## Hf3Mo3C2N4 [P3m1], +1.5% biaxial strain in the (11-20) plane
LDA results
(11-20) out-of-plane strain: -1.055 %

## ScAlO3 (scandium aluminate) [R32], +0.75% biaxial strain in the (11-20) plane
GGA-PBEsol results
(11-20) out-of-plane strain: -0.585 %